Calculated properties

Calculations on orthorhombic Li2NiO2 with r2SCAN+U yield an energy spacing of the two uppermost valence bands of 0.33 eV.
With r2SCAN, we obtain for TiTaMoMn (F-43m) a formation energy per atom of -0.09 eV per atom.
With r2SCAN, we obtain for Sc5Hf5Si6 (Amm2) a Sc 3d PDOS at E_F (states/eV/Sc atom) of 0.82, a Hf 5d PDOS at E_F (states/eV/Hf atom) of 1.19 and a Si 3p PDOS at E_F (states/eV/Si atom) of 0.12.
With r2SCAN, we obtain for Ir-193 Mossbauer data on Ca2Ir2Sn (Immm) an Ir Mössbauer isomer shift with respect to iridium metal of 1.34 mm/s.
With r2SCAN, we obtain for V6Mo5Ru (Immm) an average Bader volume per V atom of 10.4 Å3, an average Bader volume per Mo atom of 17.5 Å3 and an average Bader volume per Ru atom of 19.1 Å3.
Calculations on PtCu4Au (Immm) with r2SCAN yield a Pt 5d PDOS at E_F (states/eV/Pt atom) of 0.28, a Cu 3d PDOS at E_F (states/eV/Cu atom) of 0.14 and an Au 5d PDOS at E_F (states/eV/Au atom) of 0.073.
With r2SCAN+U+rVV10, we obtain for FeBr3 (P1) a VB1–VB2 splitting in the spin channel of the VBM of 0.03 eV.
With r2SCAN, we obtain for Ba5SrAg2 (Immm) a Ba–Ag nearest-neighbor distance of 3.43 Å and a Ba–Sr nearest-neighbor distance of 4.43 Å.